Simulation summary

Within hybrid DFT (HSE06), Sc5AlN6 (space group C2/m) (+2.25% uniaxial strain along [100]) is found to have a calculated energy gap of 1.15 eV.